tetragonal Sn$_{3}$ZnPd$_{4}$Ca$_{2}$ (P$\bar{4}$m2, #115) was studied in r2SCAN meta-GGA, where its nearest-neighbour Pd–Sn distance equals 2.59 Å, its nearest-neighbour Pd–Zn distance equals 2.62 Å and its nearest-neighbour Ca–Sn distance equals 3.42 Å.